DFT results

CH2OH* dissociation to CHOH* + H* on O/Ru(0001) with 3.9 O atoms/nm², 1.02 nm² cell
functional: optB88-vdW//rev-vdW-DF2
remark: the same calculation in rev-vdW-DF2 missed its lab check on clean surfaces' barriers
activation barrier from the adsorbed reactant: 0.53 eV
reverse activation barrier from the separately adsorbed products: 0.63 eV
energy of the transition state less that on the clean surface, both relative to the gas: 0.35 eV

transfer of SiI3 from adsorbed cyclo[CH(SiI3)CHCHCHCH] to the Si-terminated (112) face of tetragonal MoSi2 to leave adsorbed Cp
functional: RPBE//rev-vdW-DF2
activation barrier from the adsorbed reactant: 1.09 eV
energy of the transition state relative to the gas-phase reactant: 0.54 eV

elementary step NH2* + * → NH* + H* on NbSi2(10-12) with Si termination
functional: RPBE//rev-vdW-DF2
remark: the surface itself rearranges
activation barrier from the adsorbed reactant: 1.47 eV

dissociation of adsorbed SiH2I2 into adsorbed SiHI2 and H on the Co/Si-terminated CoSi(100) surface
functional: r2SCAN+rVV10//rev-vdW-DF2
remark: the same calculation in rev-vdW-DF2 missed its lab check; an adsorbate has partly split; it probably has a faster way to split; an earlier saddle may be higher; the slab's lower magnetic state isn't used
activation barrier from the adsorbed reactant: 0.73 eV

TiBr3* → TiBr2* + Br* on the Si/Ti-terminated C54-TiSi2(131) surface (lattice parameters a < b < c)
functional: r2SCAN+rVV10//rev-vdW-DF2
remark: the same calculation in rev-vdW-DF2 missed its lab check
activation barrier from the adsorbed reactant: 0.56 eV

the reaction BHCl* → BCl* + H* on Rh(111)
functional: rev-vdW-DF2
remark: this method missed its lab check; the saddle is mainly another motion than the bond's breaking
activation barrier from the adsorbed reactant: 0.03 eV

CHNH(a) → HCN(a) + H(a) on the Mo(111) facet
functional: RPBE//rev-vdW-DF2
activation barrier from the adsorbed reactant: 0.95 eV

MoO(NH)Cl2* → MoO(HCl)NCl* on the Mo/N-terminated β-Mo2N(001) surface
functional: rev-vdW-DF2
remark: this method missed its lab check
activation barrier from the adsorbed reactant: 2.33 eV

the reaction NH2NH* → NH2* + NH* on Hf/N-terminated HfN(100)
functional: optB88-vdW//rev-vdW-DF2
remark: the same calculation in rev-vdW-DF2 missed its lab check; the program warned about an electronic state
activation barrier from the adsorbed reactant: 0.59 eV

the reaction Al(iPr-amd)(CH3)2* → Al(CH3)2* + iPr-amd* on Cu(111), iPr-amd: N,N'-diisopropylacetamidinate
functional: RPBE//rev-vdW-DF2
remark: the reactant is unbound in this method, so this means little
activation barrier from the adsorbed reactant: 1.73 eV

reaction Ni(tmeda)Cl* → Ni(tmeda)* + Cl* on Si-terminated NiSi2(111), tmeda: tetramethylethylenediamine
functional: r2SCAN+rVV10//rev-vdW-DF2
remark: the same calculation in rev-vdW-DF2 missed its lab check; the barrier may be far too high, as the path may not begin at the reactant's lowest pose
activation barrier from the adsorbed reactant: 0.58 eV

the reaction CH3O* → HCHO* + H* on Si-terminated ZrSi2(021) (axes c < a < b)
functional: optB88-vdW//rev-vdW-DF2
remark: the same calculation in rev-vdW-DF2 missed its lab check
activation barrier from the adsorbed reactant: 1.70 eV

elementary step CH2NH* + * → CH2N* + H* on TaSi2(10-12) with Si termination
functional: rev-vdW-DF2
remark: this method missed its lab check; the surface itself rearranges
activation barrier from the adsorbed reactant: 0.89 eV
energy of the transition state relative to the gas-phase reactant: -1.15 eV

the reaction SiF3CH3* → CH3* + SiF3* on Ru/Si-terminated CsCl-type RuSi(110)
functional: rev-vdW-DF2
remark: this method missed its lab check; DFT didn't follow the whole path
activation barrier from the adsorbed reactant: 1.21 eV
energy of the transition state relative to the gas-phase reactant: 0.93 eV

reaction Al(EtCp)Cl2* → AlCl2* + (EtCp)* on Al-terminated RuAl(100)
functional: optB88-vdW//rev-vdW-DF2
remark: the same calculation in rev-vdW-DF2 missed its lab check
activation barrier from the adsorbed reactant: 1.01 eV
energy of the transition state relative to the gas-phase reactant: -1.60 eV

the reaction SiHN(CH3)2* → SiN(CH3)2* + H* on Si-terminated Mo3Si(110)
functional: r2SCAN+rVV10//rev-vdW-DF2
remark: the same calculation in rev-vdW-DF2 missed its lab check; the top lies below the separated reactants or products
activation barrier from the adsorbed reactant: 0.23 eV